We ran r2SCAN on GePtTe (Pmn2_1, no. 31) and found that its hyperbolic window width is 0.02 eV and its interband ε_2 averaged over 800–2500 nm is 8.3.